Simulation summary

## threefold-coordinated Ge atom with one dangling bond and three O neighbours, near the interface between GeO<sub>2</sub> and Ge(001), 3.7 Å into the amorphous GeO2 from interface 2, total charge 0, reaction: Ge-H + H2O → Ge-OH + H2
r2SCAN results
remark: one path at one site in one model; the products have a lower arrangement; only H's modes are counted; not checked against measurements
zero-point energy correction to the forward activation energy, with hydrogen: -0.160 eV
zero-point energy of the transition state minus that of the reactant state, with deuterium: -0.113 eV
zero-point contribution to the barrier of the back reaction with hydrogen: -0.004 eV
ΔZPE‡_rev (D): -0.003 eV
ΔZPE of reaction for H: -0.156 eV
change in reaction energy due to zero-point energy, deuterated: -0.111 eV